First-principles data

| formula | symmetry | case | method | remark | electron band mass [mₑ] | measured |
|---|---|---|---|---|---|---|
| Ge₄S₂SeTe | Pm | - | rev-vdW-DF2 | doubtful: the gap is so narrow that the bands may be inverted | 0.15 | - |
| 24R-silicon carbide | R3m | +1% equibiaxial strain in (0001) | PBEsol | - | 0.43 | unstrained SiC (phase not stated): electron mass 0.6 m_e (mean value) |
| ordered Zr₀.₅Ti₀.₅O₂ | I4̄m2 | -1% equibiaxial strain in (001) | r²SCAN | - | 0.83 | - |
| WSSe | P6̄m2 | (0001) in-plane biaxial strain of -3%, no out-of-plane cell relaxation | PBE+D3(BJ) | - | 0.38 | - |